DFT (r2SCAN) gives Cl trapped at a vacancy of Ni in Ni3Si in Pm-3m (Cl next to 4 Ni and 4 Si) (remark: not checked against measurements; the small cell strains the interstitial, raising its energy) an interstitial Cl–vacancy binding energy without zero-point correction (positive = attractive) of 4.15 eV and an E_b of interstitial Cl to the vacancy (with ZPE, E_b > 0 for attraction) of 4.17 eV.
ωB97M-V/C-PCM//B3LYP-D4 predicts that the Ge–Ge bond-breaking reaction of N(CH3)4⁺/OH⁻ with Ge(GeH3)2(OH)-GeH3, a cluster model for germanium, in water (1 M pre-complexed etchant, +3 explicit H2O, direct reaction, no adduct formed) (remark: this method missed its lab check) has a Gibbs free energy of association of the separated reactants into the reactant complex at 25 °C of 1.7 kJ/mol, a ΔG of the intermediate vs. separated reactants (bond broken, new group bound to the center, 25 °C) of 34.6 kJ/mol, a TS2 free energy referenced to the free reactants (H-transfer step, T = 25 °C) of 71.5 kJ/mol and a ΔG of the product complex vs. separated reactants (25 °C) of 6.9 kJ/mol.